Calculated properties

NiAl (CsCl prototype), Σ5 (310)[001] symmetric tilt GB, Ta on Al site, one solute atom per 0.78 nm² | RPBE (remark: not checked against measurements) | Rice-Wang change in work of separation per solute atom, solute at its most stable site on either fracture surface (negative if embrittling): 0.14 eV
Bi at the Σ5 (210)[001] symmetric tilt grain boundary in fcc Cu, one solute atom per 0.86 nm² | RPBE (remark: only its sign in r2SCAN was checked against measurements) | change in Griffith work of interfacial separation per solute atom (Rice-Wang, negative if embrittling), solute kept at the site where cleavage finds it: -1.53 eV